Calculated properties

| crystal | space group | system | functional | remark | result | experiment |
|---|---|---|---|---|---|---|
| adatom of H on free-standing monolayer WS2 (2H) under 2% biaxial compression | - | - | dielectric-dependent range-separated hybrid r2SCAN | such values missed their lab check | (0/1-) charge transition level above the VBM 2.35 eV; (0/1-) charge transition level below the CBM 0.77 eV; CTL (0/-1) w.r.t. vacuum -4.01 eV | - |
| zinc-blende AlAs | F-43m | Ba on Al's site | r2SCAN with HSE06 band edges | this method missed its lab check | (0/1-) charge transition level above the VBM 1.24 eV; (0/1-) charge transition level below the CBM 0.84 eV | - |
| 4H-carborundum | P63mc, #186 | rhodium on the silicon site (Rh_Si), lowest-energy configuration for each charge state | r2SCAN | not checked against measurements | (1+/0) charge transition level above the VBM 1.26 eV; dε(+1/0)/dP, referenced to the VBM 5 meV/GPa; linear pressure coefficient of E_CBM − ε(+1/0) -3 meV/GPa | - |
| Cu atom inserted into amorphous HfSiO4 | - | averaged over the lowest-energy site in each cell | PBEsol on r2SCAN geometries | not checked against measurements; a learned potential made the glass | (2+/1+) charge transition level above the VBM 0.74 eV | - |
| m-hafnium(IV) oxide | - | nitrogen at an interstitial site (N_i), spin magnetic moments of 1 and 0 μB in charge states 0 and -1, respectively | DD-r2SCAN | - | (0/1-) charge transition level above the VBM 3.11 eV; (0/1-) charge transition level below the CBM 3.47 eV | - |
| Al7GaN8 | Cm, #8 | nickel on the gallium site (Ni_Ga), alloy with ordered site occupancies | r2SCAN with HSE06 band edges | less sure for a partly filled d or f shell; a charge may not be stable; the host's gap may be too narrow; this method missed its lab check | (2+/1+) charge transition level above the VBM 0.10 eV; (2+/1+) charge transition level below the CBM 5.13 eV | - |
| CdI2-type hafnium(IV) sulfide | - | gallium on the hafnium site (Ga_Hf) | HSE06 | not checked against measurements | (1+/1-) charge transition level above the VBM 0.24 eV; (1+/1-) charge transition level below the CBM 1.59 eV | - |
| diamond-cubic germanium | Fd-3m, #227 | substitutional iron dopant (Fe_Ge), total magnetic moment 2 μB for q = 0 and 3 μB for q = -1, metastable configuration at q = -1 | HSE06 | the spin is unsure; may be a broken-symmetry spin state; depends on the cell's size | (0/1-) charge transition level above the VBM 0.15 eV; (0/1-) charge transition level below the CBM 0.65 eV | Ge (Fd-3m): defect level above the valence band = 0.47 eV (for Fe, acceptor, upper of two levels), defect level below the conduction band = 0.3 eV (for Fe, acceptor) |
| rhombohedral moly disulfide | - | ruthenium on the molybdenum site (Ru_Mo) | G0W0@r2SCAN + r2SCAN+rVV10 relaxation energies | less sure for a partly filled d or f shell; not converged with the cell's size; not checked against measurements | (1+/0) charge transition level above the VBM 0.38 eV | - |
| zinc-blende SiGe | - | cobalt on the silicon site (Co_Si), ordered compound, not a random alloy, M_tot(q = -1) = 2 μB, M_tot(q = -2) = 3 μB | DD-r2SCAN | - | (1-/2-) charge transition level above the VBM 0.64 eV; (1-/2-) charge transition level below the CBM 0.46 eV | - |
| oxygen interstitial in a-In2O3 | - | at a site where it rests at charge 0 as a peroxide ion, with O bonded to In at 2.13 Å, and O bonded to In at 2.11 Å, In at 2.17 Å | HSE06 | a learned potential made the glass; not checked against measurements, and a related check on crystals missed; one site in one model; includes a lasting rearrangement of the glass | (0/2-) charge transition level above the VBM 1.58 eV | - |
| zinc-blende InSb | F-43m | interstitial Cl | r2SCAN+rVV10 with HSE06 band edges + a hydrogenic model with r2SCAN's band mass | an unsure finite-size correction; a lower state may be missing; spin-orbit coupling matters here, and is left out; this method missed its lab check | (1+/0) charge transition level above the VBM 0.36 eV; (1+/0) charge transition level below the CBM 0.00 eV | - |
| Ge on In's site beside a vacancy of Se in free-standing monolayer InSe | - | - | r2SCAN+rVV10 + spin-orbit coupling | such values missed their lab check | (0/1-) charge transition level above the VBM 1.39 eV; (0/1-) charge transition level below the CBM 0.65 eV; CTL (0/-1) w.r.t. vacuum -4.85 eV | - |
| vacancy of S beside a vacancy of S across the layer in free-standing monolayer SnS (puckered) | - | - | r2SCAN+rVV10 | an unsure charge correction; such values missed their lab check | (2+/1+) charge transition level above the VBM 0.34 eV; (2+/1+) charge transition level below the CBM 1.53 eV; CTL (+2/+1) w.r.t. vacuum -4.61 eV; (1-/2-) charge transition level above the VBM 1.41 eV; (1-/2-) charge transition level below the CBM 0.46 eV; CTL (-1/-2) w.r.t. vacuum -3.54 eV | - |
| zinc-blende gallium monoarsenide | F-43m, #216 | complex formed by a missing arsenic atom and silicon on the gallium site (v_As–Si_Ga), spin magnetic moments of 1 and 0 μB in charge states +1 and 0, respectively | r2SCAN | one charge is never the lowest (negative U); this method missed its lab check | (1+/0) charge transition level above the VBM 0.13 eV; (1+/0) charge transition level below the CBM 0.83 eV | - |
| oxygen interstitial in a-InGaZnO4 | - | at a site where it rests at charge 0 as a peroxide ion, with O bonded to Ga at 2.00 Å, Zn at 2.28 Å, and O bonded to Ga at 1.93 Å, Zn at 2.14 Å, In at 2.43 Å | HSE06 (relaxed in HSE06) | a learned potential made the glass; not checked against measurements, and a related check on crystals missed; one site in one model; includes a lasting rearrangement of the glass | (0/2-) charge transition level above the VBM 1.56 eV | - |